Within DFT (LDA), Sc4GeS2 (space group P21/m, monoclinic) is found to have a DOS near E_F (about ±0.4 eV) of 0.671 states/eV per atom.
Within DFT-HSE06, Cu substituting for Ni in Sc2RuNi (space group P4/mmm) (1 in 8) is found to have a DOS near E_F (about ±0.4 eV) of 0.323 states/eV per atom.
GeSi4C2 (space group Cm, monoclinic) was studied in r²SCAN+SOC, where its DOS near E_F (about ±0.4 eV) equals 0.164 states/eV per atom.
Within HSEsol, TaNb11 (space group P2/m, monoclinic) is found to have a DOS near E_F (about ±0.4 eV) of 1.194 states/eV per atom.